HSEsol+SOC gives rhombohedral cesium rhodium sulfide (CsRhS2) (R3m) a calculated bandgap of 2.17 eV.

hybrid DFT (HSE06) gives monoclinic K3MgZn2P3O12 (C2) a calculated bandgap of 6.14 eV.

DFT (r2SCAN) gives trigonal ordered Mg0.5Zn0.5MoN2 (P-3m1) a calculated bandgap of 0.88 eV.

RS-DDH gives triclinic CH8N4O4Te (P-1) (+1% biaxial strain parallel to (100)) a calculated bandgap of 6.11 eV.

hybrid DFT (HSE06) predicts that Pb4GeS4Se (R3m) has a calculated bandgap of 0.84 eV.

hybrid DFT (HSE06) gives CsNa2PO4 (I-42m) (on the lattice of CsNa2VO4) a calculated bandgap of 5.35 eV.

hybrid DFT (HSE06) gives monoclinic Cu2CaSiS3Se (Cm) a calculated bandgap of 2.68 eV.

SCAN predicts that tetragonal AgCuSeO4 (I-4) (fixed AgCuSO4 cell) has a calculated bandgap of 0.00 eV.

GW (G0W0 from r2SCAN) gives hexagonal ordered Ge0.75Si0.25C (P-6m2) (+1% [11-20] uniaxial strain) a calculated bandgap of 2.13 eV.

DFT (PBEsol) predicts that orthorhombic intermetallic Ta3Mo5 (Imm2) (pressure: 8 GPa) has a calculated bandgap of 0.00 eV.

HSE03 predicts that tetragonal Nb4Mn2Ir4NiPtAl4 (I-42m) has a calculated bandgap of 0.00 eV.

DFT (r2SCAN) predicts that monoclinic zirconium niobium boride (Zr2Nb2B3) (C2/m) has a calculated bandgap of 0.00 eV.

hybrid DFT (HSE06) predicts that famatinite (Cu3SbS4) (+1% [001] uniaxial strain) (remark: doubtful) has a calculated bandgap of 0.46 eV. When unstrained Cu3SbS4 (famatinite, I-42m) is measured, the band gap is 0.74 eV (298 K).

TASK gives cubic tin oxide (SnO2) (Fd-3m) a calculated bandgap of 3.62 eV. When SnO2 (P42/mnm) is measured, the band gap is 3.6 eV (bulk).

DFT (r2SCAN) predicts that monoclinic Mo2WPd3AlGe2 (Pm) (fixed Mo2WCo3AlGe2 cell) has a calculated bandgap of 0.00 eV.

PBEsol+D3(BJ) predicts that trigonal calcium magnesium copper antimonide (CaMgCu2Sb2) (P-3m1) has a calculated bandgap of 0.00 eV.

r2SCAN+rVV10 gives Ni7AuIn4 (P-6m2) a calculated bandgap of 0.00 eV.

PBEsol+SOC predicts that tetragonal intermetallic CoNi2Li (P4/mmm) (fixed CoNi2Zn cell) has a calculated bandgap of 0.00 eV.

BLYP predicts that orthorhombic Ag2HgGeS4 (Pmn21) (fixed Ag2HgGeSe4 cell) (remark: doubtful: the gap is so narrow that the bands may be crossed or inverted) has a calculated bandgap of 0.10 eV.

PBEsol+DMFT predicts that rhombohedral intermetallic WMoRuCo3 (R3m) has a calculated bandgap of 0.00 eV.

DFT (r2SCAN) gives tetragonal intermetallic Pd2Pt2Al (I4/mmm) (+2% [100] uniaxial strain) a calculated bandgap of 0.00 eV.

hybrid DFT (HSE06) gives wurtzite CuH a calculated bandgap of 1.37 eV.

hybrid DFT (HSE06) gives orthorhombic ordered Mg0.25Cd0.75O (Cmmm) (chemically ordered, Immm) a calculated bandgap of 1.34 eV.

hybrid DFT (HSE06) gives cubic intermetallic ScAuLiAl (F-43m) a calculated bandgap of 0.63 eV.